Simulation summary

When BaLa2Te4 (Fd-3m) is calculated with hybrid DFT (HSE06), the volume is 46.4 A^3/atom.
We ran DFT (r2SCAN) on intermetallic Ni2Ga2Al(11-20) surface (P-3m1) (NSP calculation) and found that its specific surface energy is 1.59 J m-2.
We ran DFT (r2SCAN) on CoAl5(BO3)6 (P2_1/c) and found that its enthalpy of formation is -2.78 eV per atom.
We ran r2SCAN+U on beta-NiB4O7(100) surface and found that its specific surface energy is 0.92 J m-2.
When the (211) surface of AgCd3 (Fm-3m) is calculated with DFT (r2SCAN), the specific surface energy is 0.58 J m-2.
We ran DFT (r2SCAN) on Cd2ZnI6 (P-31m) and found that its magnetization M is 0.00 Bohr magnetons per atom.
We ran r2SCAN+rVV10 on manganese aluminum silicide (MnAlSi) (I4mm) (temperature: 300, grain: 20) and found that its largest principal value of the r2SCAN BTE lattice thermal conductivity tensor at 300 K is 39.09 W/m·K, its direction-averaged phonon thermal conductivity of the isotopically pure crystal at 300 K from the Boltzmann transport equation with r2SCAN is 37.61 W/m·K, its four-phonon contribution to the total scattering rate of heat-carrying phonons at 300 K (BTE, r2SCAN) is 5.2 %, its phonon mean free path at which the normalized cumulative κ_L reaches 0.5 (BTE with r2SCAN, T = 300 K) is 30.3 nm, its a-axis lattice thermal conductivity at 300 K (r2SCAN, phonon BTE) is 39.09 W/m·K and its lattice thermal cond. κ_latt ∥ b (T = 300 K, r2SCAN, Boltzmann eq.) is 39.09 W/m·K.
We ran r2SCANh on LiTaSF4 (P4/nmm) and found that its magnetization M is 0.00 Bohr magnetons per atom.